Within DFT-r2SCAN, F on O's site next to Mg on Si's site in alpha-quartz SiO2 (P3221) (net spin 1 μB at charge 0 and 0 μB at charge -1) (remark: the carrier changes its orbital on the way; from an extrapolated curve; such barriers missed their lab check, and real ones can be far lower) is found to have a classical barrier for hole capture at charge state -1 (configuration-coordinate diagram) of 0.15 eV.
Within PBE0-D3(BJ) on r²SCAN+rVV10 geometries, the reaction Si-Si + NH3 → Si-NH2 + H-Si of one molecule with one Si-Si bond in Si₄₀O₇₀ model of amorphous SiOₓ with x = 1.75 (reaction at one typical bond 2.31 Å long, with 3 O and 1 Si around the attacked silicon and 3 O and 1 Si around the outgoing one, whose remaining bonds lie 104°, 112° and 113° from the reacting bond) (remark: not checked against measurements; the glass is a bond-switching model; other bonds change too) is found to have an initial-state energy (molecule next to the bond) referenced to the free gas and the bare glass of 0.43 eV.
Within DFT-HSE06, C on O's site near the interface of amorphous Al2O3 on β-Ga2O3(-201) (interface 1, 0.8 Å deep in β-Ga₂O₃) (remark: one site in one model; this method missed its lab check) is found to have a (0/-1) charge-state transition level above the valence-band edge of β-Ga₂O₃ of 3.66 eV.
the bimolecular gas-phase abstraction step O + In(CH₃)₃ → In(CH₂)(CH₃)₂ + OH was studied in PW6B95-D3(BJ)//ωB97X-D3(BJ), where its ΔH of reaction at 298 K equals -8.3 kJ/mol.
a freestanding (001)-oriented tetragonal HfO₂ (P42/nmc) thin film with a thickness of 2 cation layers (orientation given for a 3.6 × 3.6 × 5.2 Å bulk cell, each surface carrying 2 adsorbed H₂O per 25 Å²) was studied in r²SCAN+rVV10 (remark: not checked against measurements; it may have no barrier to the lower form; sensitive to the arrangement of H; only metastable), where its avg. bond length (cation layer no. 1 from the higher-vacuum-level surface) equals 2.171 Å and its avg. bond length (cation layer no. 2 from the higher-vacuum-level surface) equals 2.155 Å.
Within r²SCAN+rVV10, acetic acid adsorbed on bare rutile GeO2(110) (undissociated, 0.93 molecules/nm²) (remark: at best metastable, as a reacted form is lower in r2SCAN+rVV10) is found to have a minimum O-Ge distance between adsorbate O and surface Ge of 1.97 Å, a d_min(H···O) of O-H···O hydrogen bonds, adsorbate H to acceptor of 1.96 Å, a largest-magnitude change in C-O bond length on adsorption (signed) of -0.051 Å, a largest-magnitude change in O-H bond length on adsorption (signed) of 0.023 Å and a largest change in C-C bond length on adsorption of -0.018 Å.
The band of the antisymmetric Rh-N stretch of NH2 bonded to two Rh (2 modes per cell) at the reacting site after the step N2H4 → NH2* + NH2* (N2H4 dissociates at its N-N bond) on clean Rh(111) (cell covering 1.0 square nanometres) was studied in rev-vdW-DF2 (remark: the product may have lower forms), where its d_avg of the bonds involved in the stretching mode equals 2.067 Å.
La on Zr's site in monoclinic ZrO2 (P21/c) (net spin 1 μB at charge 0 and 0 μB at charge -1) was studied in HISS (remark: the same atoms are lower as another defect; the host also self-traps holes; such values missed their lab check), where its vertical optical transition energy for hole ionization at q = 0 equals 2.94 eV.
The Sc_Ga–V_Ga center in GaN (gallium nitride) (charge -2, spin 1/2, about C1 symmetry, nucleus: Ga with 4 N at 1.95 Å, 3.49 Å from the atom with the most spin) was studied in DFT-HSE06, where its nuclear quadrupole coupling constant (NQCC) of gallium-69 equals 1.93 MHz, its asymmetry of the EFG tensor equals 0.74, its net spin within the atom's Voronoi cell equals -0.002 electrons and its p-orbital spin population in the atom's PAW sphere equals -0.001 electrons.
Ru diffusion along the coincidence interface of Rh(111) with Al-terminated α-Al₂O₃(0001) (commensurate 3:1 interface supercell, rotated 30°, Al₂O₃ strained -2.2%/-2.2%) was studied in DFT-r2SCAN (remark: this method missed its lab check; an idealized interface; not relaxed in its magnetic state; the cell's two interfaces act on each other across the thin layer), where its total activation energy for diffusion along [1̄01] equals 3.14 eV, its total activation energy for diffusion along [12̄1] equals 3.14 eV, its change in diffusion activation energy from bulk to boundary (direction of lowest activation energy) equals -0.78 eV and its activation enthalpy of s·δ·Dgb relative to volume diffusion, lowest-energy direction equals -0.88 eV.
Within DFT-r2SCAN, an O atom (bonded to 1 In and 2 Ga; 2.55 Å from the defect) at an O vacancy holding one H (charge -1; as H on metal; the missing O was bonded to 3 Ga; nearest metals Ga at 1.6 Å, Ga at 1.7 Å, Ga at 2.1 Å, Ga at 3.4 Å and Ga at 3.5 Å) in amorphous mixed oxide of indium, gallium and zinc in the atomic proportions 1:4:1 (remark: such values missed their lab check; a learned potential made the glass; metals trap two of the electrons, and in HSE06 such forms are almost never as stable as charge +1) is found to have a ¹⁷O NMR quadrupolar coupling parameter C_Q of 3.68 MHz and an asymmetry ηQ of the quadrupole coupling tensor of 0.84.
Within DFT-HSE06, the Ti_Mg–V_O center in MgO (magnesium oxide) (lowest formation energy configuration for each q) (remark: the supercell may bias an open shell's anisotropy; not checked against measurements) is found to have a lowest (most negative or least positive) strain derivative of the formation energy among defect orientations, (001) biaxial tension, q = 0 of -78 meV/%, a (dE_f/dε_∥)_max over orientations, (001) biaxial strain, tension positive, q = 0 of -55 meV/%, a strain sensitivity of the defect formation energy under [110] uniaxial tensile stress, signed minimum over orientations (q = 0) of -37 meV/% and a maximum ∂E_form/∂ε over orientations, uniaxial tension along [110] with lateral relaxation, charge state 0 of -26 meV/%.
Within DFT-PBEsol, Pt-site Cr impurity at the 60° dislocation (b = 1/2⟨110⟩) in Pt (platinum) (No. 225) (Burgers vector b = 1/2⟨110⟩, ξ = ⟨110⟩, glide on (111), linear defect density of 1 per 8.3 Å) is found to have a bulk value of the shortest Cr bond length of 2.72 Å, a q_Löwdin(Cr), bulk of 0.42 e and a m_Hirshfeld(Cr) in the bulk of 2.24 Bohr magnetons.
the aqueous [Fe(C₆H₄O₂)₃]³⁻ ion (octahedral, sextet, ligand bound by 6 phenolic O; ligand, in any protonation state: catecholate) was studied in ωB97M-V/SMD//B3LYP-D4 with no outer waters, where its net atomic charge of iron from intrinsic atomic orbitals equals 1.83 e, its mean intrinsic atomic orbital charge per catecholate ligand equals -1.61 e and its net spin population (α − β) on Fe equals 4.26.
CoFe (equiatomic iron-cobalt) (No. 221) (pure shear stress on the (110) plane in the [001] direction) was studied in DFT-PBEsol, where its minimum phonon frequency over q-points commensurate with a small supercell at a shear strain of 14% (excluding acoustic modes at Γ, imaginary given as negative) equals 2.97 THz and its minimum phonon frequency over q-points commensurate with a small supercell at a shear strain of 17.5% (excluding acoustic modes at Γ, imaginary given as negative) equals 1.21 THz.
An O atom (bonded to 4 In; 2.91 Å from the defect) at an O vacancy holding two H (charge 0; as two H on metals; the missing O was bonded to 4 In; nearest metals In at 1.7 Å, In at 2.4 Å, In at 2.4 Å, In at 2.8 Å and Zn at 3.7 Å) in amorphous In-Zn-O with In:Zn = 2:1 was studied in HSE06 on r²SCAN geometries (remark: such values missed their lab check; a learned potential made the glass; includes a lasting rearrangement of the glass), where its ¹⁷O NMR quadrupolar coupling parameter C_Q equals 2.93 MHz.